Calculated properties

Formula & Space group & Case & Theory & Remark & Formation energy [eV/atom] & experiment \\
\hline
Cs$_2$HfNa$_2$Te$_4$ & #21 & - & DFT (PBEsol) & - & -0.94 & - \\
Ag$_2$CdSSe$_3$Sn & #39 & - & r2SCAN meta-GGA & - & -0.38 & - \\
Ga7P6Sb & R3m & - & mBEEF & doubtful: it includes the strain energy of another functional's geometry & -0.38 & - \\
ordered Sc$_2$Te$_{0.75}$Se$_{2.25}$ & #5 & - & MACE-MPA-0 (machine-learned potential) & - & -1.59 & - \\
Ba$_4$Co & #221 & - & MACE-MPA-0 (machine-learned potential) & - & 0.25 & - \\
As$_7$Cr$_6$Fe$_8$Ni$_8$ & #121 & - & DFT (PBE) & - & -0.03 & - \\
Cd$_{5}$Zn$_{3}$Cs$_{2}$P$_{2}$As$_{4}$ & Fmm2 & - & HSE06 hybrid DFT & - & -0.31 & - \\
AlAs$_2$Cu$_2$Hf$_2$Si & #115 & - & DFT (PBEsol) & - & -0.54 & - \\
CrS$_4$Se$_2$W$_2$ & #156 & - & r2SCAN meta-GGA & doubtful: it includes the strain energy of another functional's geometry & -0.73 & - \\
AgCuZnSnTe4 & Ama2 & - & PET-OMAD-S (machine-learned potential) & - & -0.13 & - \\
BaO$_4$Pb$_3$ & #65 & - & mBEEF & - & -1.44 & - \\
Ge$_2$Ir$_7$Si$_2$ & #156 & - & DFT-LDA & doubtful: it includes the strain energy of another functional's geometry & -0.10 & - \\
YMgAsO & P4/nmm & - & HSE06 hybrid DFT & - & -2.14 & - \\
Ge$_2$MoSi$_4$Ta$_2$ & #5 & - & MS2 & doubtful: it includes the strain energy of another functional's geometry & -0.30 & - \\
Cr$_3$Ge$_2$V$_3$ & #155 & - & MS-B86bl & - & -0.27 & - \\
ordered Ga$_{0.5}$In$_{0.5}$As$_{0.75}$Sb$_{0.25}$ & #156 & - & HSE06 hybrid DFT & - & -0.32 & - \\
Al$_2$AuCo$_2$FeTi$_2$ & #115 & - & SevenNet-l3i5 (machine-learned potential) & not the ground state; doubtful: it relaxed to a cell whose proportions differ from the given one's by over 8% & -0.56 & - \\
scheelite-type barium molybdate(VI) & - & - & DFT-LDA & doubtful: it includes the strain energy of another functional's geometry & -2.86 & formation enthalpy -368.5 kcal/mol (298 K) \\
ordered Hf$_{0.5}$Ti$_{1.5}$CN & #166 & - & RPA@r²SCAN & doubtful: it includes the strain energy of another functional's geometry & -1.34 & - \\
AlAuSTe & #24 & - & vdW-DF3-opt2 & doubtful: it includes the strain energy of another functional's geometry & -0.41 & - \\
CdS$_2$Sn$_4$Te$_3$ & #139 & - & BEEF-vdW & doubtful: it includes the strain energy of another functional's geometry & -0.31 & - \\
NpSi3 & P4/mmm & - & MACE-MPA-0 (machine-learned potential) & - & -0.26 & - \\
Ca$_2$O$_6$PbTa & #146 & - & MACE-MPA-0 (machine-learned potential) & - & -2.66 & - \\
TiPt3 & Pmmn & - & r2SCAN meta-GGA & - & -0.88 & - \\
Cr$_5$NiRhV & #25 & - & r2SCAN meta-GGA & doubtful & 0.17 & - \\
ReW$_{2}$S$_{3}$Se$_{3}$ & Cm & - & DFT (PBEsol) & doubtful: it includes the strain energy of another functional's geometry & -0.58 & - \\
Mn$_7$Sn & #225 & - & DFT-LDA & doubtful: it includes the strain energy of another functional's geometry & 0.96 & - \\
Ga$_3$La$_2$Zn$_5$ & #115 & - & r2SCAN meta-GGA & - & -0.51 & - \\
InMg$_8$Pd$_2$Pt$_4$Zn & #10 & - & PET-MAD-S 1.6 (machine-learned potential) & - & -0.69 & - \\
RhSb2 & P21/c & - & r2SCAN meta-GGA & - & -0.51 & - \\
Bi$_2$InTe$_4$ & #166 & ordered, space group R-3m, 20% unlike pairs & PET-OMat-S (machine-learned potential) & doubtful: it includes the strain energy of another functional's geometry & -0.21 & - \\
AsB$_4$NP$_2$ & #25 & - & DFT-LDA & - & -0.27 & - \\